DFT results

Nb3Se5 (niobium selenide) (No. 1) by r2SCAN meta-GGA → distance between the nearest niobium and selenium atoms 2.49 Å
Sc3S4 (scandium sulfide) (No. 12) by r2SCAN meta-GGA → distance between the nearest scandium and sulfur atoms 2.54 Å
Ba2MnSe3 (barium manganese selenide) (No. 63) by r2SCAN+rVV10 → distance between the nearest manganese and selenium atoms 2.50 Å, distance between the nearest barium and selenium atoms 3.23 Å
intermetallic Y2Ga2Sn (No. 127) by r2SCAN meta-GGA → shortest Ga–Ga bond length 2.49 Å, distance between the nearest gallium and tin atoms 2.86 Å, distance between the nearest yttrium and gallium atoms 3.02 Å
TlAg2SnBr8 (thallium silver tin bromide) (No. 2) by r2SCAN+rVV10 → distance between the nearest tin and bromine atoms 2.59 Å, distance between the nearest silver and bromine atoms 2.63 Å, distance between the nearest thallium and bromine atoms 3.27 Å
intermetallic Sr2Mg3Cd (No. 166) by r2SCAN meta-GGA → shortest Mg–Mg bond length 3.17 Å, distance between the nearest magnesium and cadmium atoms 3.18 Å, distance between the nearest strontium and cadmium atoms 3.71 Å
Tm6RuO12 (thulium ruthenium oxide) (No. 148) by r2SCAN meta-GGA → distance between the nearest ruthenium and oxygen atoms 1.93 Å, distance between the nearest thulium and oxygen atoms 2.15 Å
CuSnVS4 (Imma) by r2SCAN meta-GGA → distance between the nearest copper and sulfur atoms 2.30 Å, distance between the nearest vanadium and sulfur atoms 2.46 Å, distance between the nearest tin and sulfur atoms 2.56 Å
BaCoSbO5 (No. 15) by r2SCAN+U → distance between the nearest cobalt and oxygen atoms 1.87 Å, distance between the nearest antimony and oxygen atoms 1.96 Å, distance between the nearest barium and oxygen atoms 2.61 Å
intermetallic FeRu3 (No. 59) by r2SCAN meta-GGA → distance between the nearest iron and ruthenium atoms 2.59 Å, shortest Ru–Ru bond length 2.62 Å
intermetallic Y10PtIn3 (No. 194) by r2SCAN meta-GGA → distance between the nearest yttrium and platinum atoms 2.82 Å, distance between the nearest yttrium and indium atoms 3.18 Å
PbHfSi2O7 (No. 5) by r2SCAN meta-GGA → distance between the nearest silicon and oxygen atoms 1.62 Å, distance between the nearest hafnium and oxygen atoms 2.04 Å, distance between the nearest lead and oxygen atoms 2.39 Å
CsSrRhF6 (cesium strontium rhodium fluoride) (No. 74) by r2SCAN meta-GGA → distance between the nearest rhodium and fluorine atoms 1.98 Å, distance between the nearest strontium and fluorine atoms 2.36 Å, distance between the nearest cesium and fluorine atoms 3.01 Å
Rb3ErY2S6 (C2/m) by r2SCAN+rVV10 → distance between the nearest erbium and sulfur atoms 2.74 Å, distance between the nearest yttrium and sulfur atoms 2.76 Å, distance between the nearest rubidium and sulfur atoms 3.29 Å
HfTa4Ir5 (P4/mmm) by r2SCAN meta-GGA → distance between the nearest tantalum and iridium atoms 2.77 Å, distance between the nearest hafnium and iridium atoms 2.84 Å
intermetallic FeCo5Al6 (No. 65) by r2SCAN meta-GGA → distance between the nearest iron and aluminum atoms 2.43 Å, distance between the nearest cobalt and aluminum atoms 2.44 Å